Simulation summary

## Zn2Ga2Al3 in C2/m
r2SCAN results
mean Bader basin volume (Zn): 16.0 Å³
mean Bader basin volume (Ga): 18.2 Å³
mean Bader basin volume (Al): 14.3 Å³

## CaHfRh4Si4 in #123
r2SCAN results
bulk modulus: 166 GPa

## FePd4Zn in #123
r2SCAN results
bulk modulus: 170 GPa

## AgGaAl4 in #11
r2SCAN results
bulk modulus: 89 GPa

## BaCo(CO3)F2 in P63
r²SCAN+U shifted to the HSE06 gap results
refractive index at 589 nm (across c): 1.73
refractive index at 589 nm (along c): 1.62

## RbPbGaTe3 in #63
r²SCAN+rVV10 results
formation energy: -0.70 eV per atom

## TeO2 (tellurium dioxide) in #43
r2SCAN results
elastic constant (C44): 5.1 GPa
elastic constant (C55): 11.9 GPa
elastic constant (C66): 108 GPa

## AcCrPuO6 in #163
r2SCAN results
formation energy: -2.94 eV per atom